{"compound": "hydroxylated α-Al2O3(0001), with 15.3 bridging OH per nm²", "system": "band of the O-H stretch of hydrogen-bonded OH bonded to two Al (one mode per cell) at the reacting site before the step O-H* + Hf(OMe)4 → O-Hf(OMe)3* + MeOH, 1.4 nm² cell", "method": "GGA-PBEsol", "remark": "not checked against measurements", "infrared band strength per cell for out-of-plane polarisation [km/mol]": 0.3}